Nb2PtZr2 [I4/mmm, tetragonal] was studied in r2SCAN, where its electrons per atom (filled shells, Zr 4d) equals 3.0, its band centre from the Fermi level (filled shells, Zr 4d) equals -2.08 eV, its electrons per atom (filled shells, Nb 4d) equals 4.3, its band centre from the Fermi level (filled shells, Nb 4d) equals -1.52 eV, its electrons per atom (filled shells, Pt 5d) equals 8.9 and its band centre from the Fermi level (filled shells, Pt 5d) equals -3.97 eV. Within r2SCAN, Rh2TaZn [I4/mmm, tetragonal] is found to have an energy of formation of -0.65 eV/atom. Within r2SCAN, Ir3RhY2 [R-3m, rhombohedral] is found to have a mean Bader charge (Y) of 1.72 e, a mean Bader charge (Rh) of -0.61 e and a mean Bader charge (Ir) of -0.94 e. S6SbY3 [Cmc21, orthorhombic] was studied in r2SCAN, where its nearest neighbours (Sb–S) equals 2.50 Å and its nearest neighbours (Y–S) equals 2.72 Å. Within r²SCAN+rVV10, Nd2Rb2S6U [C2/m, monoclinic] is found to have an electron mass (along a) of 2.1 m_e and an electron mass (along b) of 3.0 m_e. Within r²SCAN+rVV10, I7Pu3Se [P3m1, trigonal] is found to have a magnetisation of 0.38 T. clinoatacamite ClCu2H3O3 was studied in r2SCAN, where its energy of formation equals -0.92 eV/atom. In experiments on Cu4Cl2(OH)6 (atacamite, Pnma), the formation enthalpy is -396.2 kcal/mol. CuFr2H3 [C2/c, monoclinic] was studied in r2SCAN, where its electron density of states mass equals 0.70 m_e, its effective density of conduction states at 300 K equals 1.5e+19 per cm³, its distance to the next conduction band equals 1.36 eV, its hole mass equals 2.8 m_e, its hole density of states mass equals 8.3 m_e and its effective density of valence states at 300 K equals 6e+20 per cm³. Fe2S4V [Cm, monoclinic] was studied in r2SCAN, where its electrons per atom (filled shells, Fe 3d) equals 6.2, its band centre from the valence band top (filled shells, Fe 3d) equals -4.03 eV, its electrons per atom (filled shells, V 3d) equals 3.7, its band centre from the valence band top (filled shells, V 3d) equals -2.12 eV, its electrons per atom (filled shells, S 3p) equals 4.8 and its band centre from the valence band top (filled shells, S 3p) equals -3.70 eV. Within r2SCAN, Al2HfNi4Zr [P-6m2, hexagonal] is found to have a states at Fermi level with spin-orbit coupling of 0.68 per eV per atom and a cohesive energy with spin-orbit coupling of 5.28 eV/atom. nadorite (ClO2PbSb) was studied in r2SCAN, where its electrons per atom (filled shells, Sb 5p) equals 1.5, its band centre from the valence band top (filled shells, Sb 5p) equals -3.68 eV, its electrons per atom (filled shells, O 2p) equals 5.0, its band centre from the valence band top (filled shells, O 2p) equals -3.43 eV, its electrons per atom (filled shells, Cl 3p) equals 5.5 and its band centre from the valence band top (filled shells, Cl 3p) equals -2.27 eV. CoGa2Rh4Zn [P4/mmm, tetragonal] was studied in r2SCAN, where its electrons per atom (filled shells, Co 3d) equals 7.5, its band centre from the Fermi level (filled shells, Co 3d) equals -3.05 eV, its electrons per atom (filled shells, Rh 4d) equals 8.5, its band centre from the Fermi level (filled shells, Rh 4d) equals -2.63 eV, its electrons per atom (filled shells, Zn 3d) equals 10 and its band centre from the Fermi level (filled shells, Zn 3d) equals -7.22 eV. Ag3AlSr4 [Pmm2, orthorhombic] was studied in r2SCAN, where its resistivity times mean free path along worst axis equals 35.7 ×10⁻¹⁶ Ω m². Within r²SCAN+U, CaFeO5Si [C2/c, monoclinic] is found to have a hole mass (at 7° from [101]) of 3.5 m_e, a hole mass (at 10° from [10−1]) of 6.1 m_e and a hole mass (along b) of 8.7 m_e. AlCu2Pt8 [C2/m, monoclinic] was studied in r2SCAN, where its mean interband ε2 from 800 to 2500 nm equals 68. 121Sb Mössbauer spectroscopy of Cs3NaSb2 [C2/c, monoclinic] was studied in r²SCAN+rVV10, where its isomer shift against InSb (Sb) equals 0.40 mm/s, its quadrupole coupling (Sb) equals -19.22 mm/s, its field gradient Vzz (Sb) equals 43.8 ×10²¹ V/m² and its field gradient's asymmetry (Sb) equals 0.18. Within r²SCAN+rVV10, Na2PaSnTe4 [P2/m, monoclinic] is found to have a mean Bader charge (Na) of 0.85 e, a mean Bader charge (Pa) of 1.88 e, a mean Bader charge (Sn) of 0.77 e and a mean Bader charge (Te) of -1.09 e. Ru3Sc4Si [P4/mmm, tetragonal] was studied in r2SCAN, where its width of hyperbolic range equals 0.08 eV and its mean interband ε2 from 800 to 2500 nm equals 19. CaMnCoC2 [I-4m2] was studied in r2SCAN, where its electrons per atom (filled shells, Mn 3d) equals 5.8, its band centre from the Fermi level (filled shells, Mn 3d) equals -3.08 eV, its electrons per atom (filled shells, Co 3d) equals 7.8, its band centre from the Fermi level (filled shells, Co 3d) equals -2.64 eV, its electrons per atom (filled shells, C 2p) equals 3.5 and its band centre from the Fermi level (filled shells, C 2p) equals -4.46 eV. MgPd2Te [P4/mmm, tetragonal] was studied in r2SCAN, where its states at the Fermi level per eV per atom of its element (Pd 4d) equals 0.22, its states at the Fermi level per eV per atom of its element (Te 5s) equals 0.044 and its states at the Fermi level per eV per atom of its element (Te 5p) equals 0.40. Within r²SCAN+rVV10, Sc2PTe2 [R-3m] is found to have an interband ε2 (0.5 eV) of 31, an interband ε2 (0.75 eV) of 20, an interband ε2 (1 eV) of 14, an interband ε2 (1.25 eV) of 14, an interband ε2 (1.5 eV) of 8.9 and an interband ε2 (2 eV) of 6.1. C22H30CdCl2N10O6S2 [P-1, triclinic] was studied in HSE06, where its calculated band gap equals 2.71 eV. Within HSE06, F7Rb3Si [P4/mbm, tetragonal] is found to have a calculated band gap of 8.06 eV. LiNbO2 [R3m, rhombohedral] was studied in r2SCAN, where its electron density of states mass equals 10 m_e, its effective density of conduction states at 300 K equals 8.1e+20 per cm³, its distance to the next conduction band equals 0.00 eV, its hole mass equals 0.72 m_e, its hole density of states mass equals 0.76 m_e and its effective density of valence states at 300 K equals 1.7e+19 per cm³. Within r²SCAN+U, Ba2MnO6Ta [I4/mmm, tetragonal] is found to have an electrons per atom (filled shells, Ba 5p) of 5.9, a band centre from the valence band top (filled shells, Ba 5p) of -11.05 eV, an electrons per atom (filled shells, Mn 3d) of 4.9, a band centre from the valence band top (filled shells, Mn 3d) of -3.86 eV, an electrons per atom (filled shells, Ta 5d) of 2.4 and a band centre from the valence band top (filled shells, Ta 5d) of -4.21 eV. Within r2SCAN, Mg2PdAg [P4/mmm] (remark: metallic, and in good metals electrons carry most of the heat) is found to have a bulk over shear modulus of 2.72, a longitudinal sound speed of 4.45 km/s, a transverse sound speed of 2.21 km/s, a mean sound speed of 2.48 km/s, a Debye temperature of 288 K and a minimum lattice thermal conductivity of 0.75 W/(m K). Cu10Si3 [P63/m, hexagonal] was studied in r2SCAN, where its colour CIELAB (L*) equals 83, its colour CIELAB (a*) equals -2, its colour CIELAB (b*) equals 10 and its colour CIELAB (C*) equals 11. K2VBr2F4 [Fmmm] was studied in r²SCAN+U, where its mean electron mass equals 36.00 m_e. Within r2SCAN, Al2Cu2HfNi2Ti [P-4m2, tetragonal] is found to have a unscreened plasma energy of free electrons of 3.50 eV, a least unscreened plasma energy over polarisations of 3.44 eV, a lowest plasmon of 16.00 eV, a sunlight absorbed by an opaque piece of 48 %, a daylight through a 10 nm film of 32 % and a width of hyperbolic range of 0.00 eV. Within r2SCAN, CrMo4Nb3 [P4/mmm, tetragonal] is found to have a states at the Fermi level per eV per atom of its element (Nb 4d) of 0.34, a states at the Fermi level per eV per atom of its element (Mo 4d) of 0.47 and a states at the Fermi level per eV per atom of its element (Cr 3d) of 0.46. Within r²SCAN+U, CoGaLa2O6 [R-3, rhombohedral] is found to have a field gradient Vzz (O) of 8.17 ×10²¹ V/m², a field gradient's asymmetry (O) of 0.07, a quadrupole coupling size (O) of 5.06 MHz and a highest NQR line (O) of 1.52 MHz. Within r²SCAN+rVV10, F8H2RuTl [C2/m, monoclinic] is found to have an energy above hull of 41 meV/atom, a cohesive energy of 3.65 eV/atom, a density of 4.54 g/cm³ and a formation energy with spin-orbit coupling of -1.899 eV/atom.